Simulation summary

InGaO3 (indium gallium oxide) (R-3), +2.4% biaxial strain in the (0001) plane by WC => calculated direct gap Eg,dir 1.577 eV [experimental value: unstrained InGaO3 (β-Ga2O3 type, C2/m): band gap = 3.3 eV (approximate)]
LaAu2Si2 (lanthanum gold silicide) (I4/mmm) by BLYP (remark: doubtful: it includes the strain energy of another functional's geometry) => heat of formation -0.49 eV/atom
SnGe3S2Se2 (Pm), +2.4% uniaxial strain along [010] by DFT-PBEsol => direction-averaged hole mass mh (harmonic mean) 0.519 m0
CaPbTe2 (calcium lead telluride) (P4/mmm), +0.8% biaxial strain in the (001) plane by TPSS => V/N 34.5 Å³ per atom